First-principles data

According to r²SCAN+D3(BJ)-ATM, Ti4SnSiC2 in P-6m2, hexagonal has a V/N of 13.7 A^3/atom. At the GGA-PBEsol level, ErPtO2 in R-3m, rhombohedral (remark: doubtful) shows a near-Fermi-level density of states (DOS, window half-width ≈ 0.2 eV) of 1.009 states/eV per atom, a mean Fermi velocity ⟨vF⟩ of 1.712 10⁵ m/s and a spin polarization P close to the Fermi level of -64.08 %. According to GGA-PBEsol, CaSnAs2O8 in C2/m, monoclinic has a V/N of 13.6 A^3/atom. According to LDA, SrMgCdSi2 in P42/mmc, tetragonal has a V/N of 21.1 A^3/atom. According to r²SCAN, GeSi4 in I-4m2, tetragonal has a unit-cell parameter a of 3.876 angstrom, a cell length c of 27.38 angstrom, a calculated density of 2.986 g/cc and a mean nearest-neighbor separation of 2.366 angstrom. According to GGA-PBEsol, Sn4Te5S in C2/m, monoclinic has an enthalpy of formation of -0.19 eV per atom. According to GGA-PBEsol, NaSbO3 in Cmcm, orthorhombic (+2% uniaxial strain along [010]) has an electron band mass of 0.49 m0. At the r²SCAN level, Y2WMoSi2C in Cm, monoclinic (-2% uniaxial strain along [001]) shows a V/N of 17.4 A^3/atom. According to r²SCAN, Ca4HfPtO8 in P2/m, monoclinic has a d_min(Hf–first shell) of 2.052 angstrom and a distance from Hf to its farthest first-shell neighbor of 2.122 angstrom. At the GGA-PBEsol level, EuAu in Cmcm, orthorhombic (+0.8% biaxial strain in the (001) plane) shows a near-Fermi-level density of states (DOS, window half-width ≈ 0.2 eV) of 2.277 states/eV per atom, a mean Fermi velocity ⟨vF⟩ of 1.440 10⁵ m/s, a spin polarization P close to the Fermi level of 75.30 %, a highest spin moment of any atom of 6.578 μ_B, a total energy per atom referenced to zero strain of 0.396 meV atom⁻¹ and an avg. in-plane stress (+ = tension) of 0.507 GPa. At the r²SCAN level, BaCuSn3 in I4mm, tetragonal (on the lattice of BaPdSn3) shows a mean nearest-neighbor separation of 2.885 angstrom and a ⟨dNN⟩ (Cu site, 5-fold coordination) of 2.711 angstrom. At the rev-vdW-DF2 level, Bi3InTe6 in R3m, rhombohedral shows an enthalpy of formation of -0.23 eV per atom. At the GGA-PBEsol level, LaTlSeTe in R3m shows a lowest zone-centre optic mode frequency (negative when imaginary) of 45.61 1/cm, an orientationally averaged electronic relative permittivity εr,∞ of 9.120 and a zero-frequency electronic refractive index (directional average) of 3.020. At the LDA level, Sr2MnNbO6 in Fm-3m, cubic (started as Fm-3m) shows a net magnetic moment μ of 0.31 μ_B/atom. According to vdW-DF-cx, WCo4Al in F-43m, cubic has an enthalpy of formation of -0.09 eV per atom. According to vdW-DF-cx, TiWCo5Pt in Pmm2, orthorhombic has an enthalpy of formation of -0.30 eV per atom.